Simulation summary

We ran PBE0-D3(BJ)//ωB97X-D3(BJ) on the gas-phase dissociative electron attachment e⁻ + WOCl4(NCMe) → WCl4(NCMe)⁻ (rearranged) + O (NCMe: acetonitrile) (remark: not checked against measurements) and found that its thermochemical threshold energy at 0 K is 3.35 eV.
When the gas-phase dissociative ionization e⁻ + Ir(CO)(PMe3) → Ir(CO) + PMe3⁺ + 2 e⁻ is calculated with CCSD(T)//ωB97X-D3(BJ) (remark: not checked against measurements), the thermochemical threshold energy at 0 K is 10.19 eV.
We ran r2SCAN-D4//ωB97X-D3(BJ) on the gas-phase ion-pair formation e⁻ + MgCp(OtBu) → Mg(OtBu)⁺ (rearranged) + Cp⁻ + e⁻ (remark: not checked against measurements) and found that its thermochemical threshold energy at 0 K is 8.77 eV.
We ran CCSD(T)//ωB97X-D3(BJ) on the gas-phase dissociative electron attachment e⁻ + LaH(iPr)2 → LaH(iPr) + iPr⁻ (remark: not checked against measurements) and found that its thermochemical threshold energy at 0 K is 2.75 eV.
When the gas-phase dissociative electron attachment e⁻ + TeMe(NHtBu) → TeMe⁻ + NHtBu is calculated with r2SCAN-D4//ωB97X-D3(BJ) (remark: not checked against measurements), the thermochemical threshold energy at 0 K is 0.23 eV.
When the gas-phase dissociative ionization e⁻ + TaCl(NMe2) → TaCl + NMe2⁺ (rearranged) + 2 e⁻ is calculated with r2SCAN-D4//ωB97X-D3(BJ) (remark: not checked against measurements; a ground state's spin is unsure), the thermochemical threshold energy at 0 K is 10.43 eV.
We ran CCSD(T)//ωB97X-D3(BJ) on the gas-phase dissociative electron attachment e⁻ + Hnacnac → CH3NHC(CH2)CHC(CH3)NCH3⁻ + H (parent molecule: N,N'-dimethyl-2,4-pentanediimine (enamine)) (remark: not checked against measurements) and found that its thermochemical threshold energy at 0 K is 2.43 eV.
When the gas-phase dissociative ionization e⁻ + Nb(O)H(OiPr)2 → NbO(OiPr)2 + H⁺ + 2 e⁻ is calculated with r2SCAN-D4//ωB97X-D3(BJ) (remark: not checked against measurements), the thermochemical threshold energy at 0 K is 16.72 eV.
When the gas-phase dissociative ionization e⁻ + Al(OH)(Me-amd)2 → Al(Me-amd)2 + OH⁺ + 2 e⁻ (Me-amd: N,N'-dimethylacetamidinato) is calculated with r2SCAN-D4//ωB97X-D3(BJ) (remark: not checked against measurements), the thermochemical threshold energy at 0 K is 18.42 eV.
We ran r2SCAN-D4//ωB97X-D3(BJ) on the gas-phase dissociative ionization e⁻ + Si(NH2)(NMe2)2 → Si(NH2)(NMe2) + NMe2⁺ (rearranged) + 2 e⁻ (remark: not checked against measurements) and found that its thermochemical threshold energy at 0 K is 7.87 eV.
We ran B2GP-PLYP-D3(BJ)//ωB97X-D3(BJ) on the dissociative attachment process e + NbCl₅(C₂H₄) → Cl + NbCl₄(C₂H₄)⁻ in the gas phase (remark: not checked against measurements) and found that its thermochemical threshold energy at 0 K is -0.06 eV.
When the gas-phase ion-pair formation e⁻ + TiCp(OH)2 → TiCp(OH)⁺ + OH⁻ + e⁻ is calculated with CCSD(T)//ωB97X-D3(BJ) (remark: not checked against measurements), the thermochemical threshold energy at 0 K is 9.33 eV.